Calculated properties

Within DFT (LDA), TaSiSb (P4/nmm) is found to have a volume of 17.7 A^3/atom.
Within DFT (PBEsol), TaTiNb4Si4 (P4/m) (+0.5% biaxial strain parallel to (001)) is found to have a volume of 15.5 A^3/atom.
Within DFT (r2SCAN), Hg7Se5Te2 (R-3m) is found to have a volume of 24.9 A^3/atom.
BaSrPdGa (R3m) (under an applied pressure of 2 GPa) was studied in hybrid DFT (HSE06), where its volume equals 33.8 A^3/atom.